DFT results

| formula | case | theory | remark | Bader charge of Mo (ground state) [e] | Bader charge of Mo (with the core hole, counting its charge) [e] |
|---|---|---|---|---|---|
| Mo(110)-(2×1) with 0.5 ML of O in threefold hollow sites | surface Mo atom (bonded to O and 10 Mo, and to S of the adsorbate; 1.1 Å below the adsorbate-free surface's top heavy atom) beside intact adsorbed H2S, adsorbed at an areal density of 0.89/nm² | r²SCAN on r²SCAN+rVV10 geometries | at best metastable, as a reacted form is lower | 0.44 | 0.00 |